DFT results

Calculations on a C dangling bond (backed by three Si, a C adatom over a second-layer C) with added SH near the interface of SiO2 on the polar faces of 4H-SiC (0.4 Å into the amorphous SiO2 from interface 1, the Si face, (0001), of 4H-SiC against SiO2) with HSE (remark: one site in one model; the site was built around H, so may be tight; a lower structure may be missing; the passivant also bonds to other atoms; the defect moves or rebonds away from this site; not checked against measurements) yield a passivation reaction energy (negative if exothermic) exchanging atoms with orthorhombic S8 and H2 molecules (Fermi level at mid-gap of 4H-SiC) of -0.52 eV and a passivation reaction energy (negative if exothermic) from H2S, releasing 1/2 H2 (Fermi level at mid-gap of 4H-SiC) of -0.09 eV.